DFT results

When Cs3NiO6 (space group P-1, triclinic) is calculated with r²SCAN+U, the volume per atom is 22.8 Å³/atom. When YAgSe2 (space group R-3m, rhombohedral) is calculated with r2SCAN meta-GGA, the volume per atom is 24.2 Å³/atom.